First-principles data

- Mg2NiO3 (P-3m1), (11-20) face, thickness t = 4.5 Å: PBEsol+SOC EA 3.62 eV
- SnInS2Br (P2_1/m), ultrathin sheet, 1-layer: MS0 EA 4.29 eV
- Ge2Si2C (Cm), (010) face, thickness t = 3.6 Å: vdW-DF3-opt1 EA 4.31 eV
- YRhAu2 (I-4m2), (100) surface, 8.3 Å film: DFT-HSE06 EA 3.64 eV
- KNa2CrO4 (I-42m), (100) face, thickness t = 5.7 Å: r²SCAN+rVV10 EA 3.21 eV
- ScGa2N3 (Cmc2_1), (010) face, thickness t = 8.6 Å: DFT-PBEsol EA 3.53 eV
- MgPb3S2Se2 (R3m), (11-20) face, thickness t = 10.3 Å: DFT-r2SCAN EA 3.75 eV
- full-Heusler Sr2AuBi, (110) face, thickness t = 13.9 Å: HSE12s EA 2.95 eV
- InGa2P2Sb (Imm2), (010) face, thickness t = 8.2 Å: mTASK EA 3.32 eV
- Ga3As2Sb (P31m), (10-10) face, thickness t = 18.5 Å: HISS EA 3.84 eV
- Sr2NiO3Cl, (100) film, about 8 Å thick, with Mn for the outermost Ni: HSE12 EA 4.25 eV
- PbSeO4 (P2_1/c), (001) face, thickness t = 10.5 Å: DFT-HSE06 EA 3.40 eV
- Cs2PbCl2Br2 (I4/mmm), (100) surface, 8.4 Å film: HISS EA 2.29 eV
- Ti2PdS6 (P-1), sheet, 1 layer: rVV10 EA 5.38 eV
- Hf2ZrS4Se2, Nb substituting for Zr in a sheet, 1 in 4: DFT-HSE06 EA 5.13 eV
- Cs3F2Cl (P-3m1), (10-10) face, thickness t = 15.2 Å: DFT-r2SCAN EA 0.82 eV